Computed values

RbSbSe$_{2}$ [P-1, no. 2] was studied in r2SCAN+rVV10 shifted to the HSE06 gap, where its long-wavelength refractive index equals 2.60, its clamped-ion dielectric permittivity ε(∞) equals 6.74, its 589 nm refractive index equals 2.98, its Δn(λ → ∞) equals 0.556, its birefringence value (Δn) at λ = 589 nm equals 0.909 and its optical absorption edge at 1 μm⁻¹ (direct transitions only) equals 2.35 eV.

Y$_{2}$Cl$_{3}$ [C2/m, no. 12] was studied in r2SCAN+rVV10 shifted to the HSE06 gap, where its long-wavelength refractive index equals 2.71, its clamped-ion dielectric permittivity ε(∞) equals 7.34, its 589 nm refractive index equals 2.23, its Δn(λ → ∞) equals 0.191, its birefringence value (Δn) at λ = 589 nm equals 0.868 and its optical absorption edge at 1 μm⁻¹ (direct transitions only) equals 1.34 eV.